We ran hybrid DFT (HSE06) on BaSi3O7 (space group C2) and found that its computed band gap is 6.18 eV.
We ran DFT (r2SCAN) on Sn4Ga3Pt3 (space group Im-3m) and found that its computed band gap is 0.00 eV.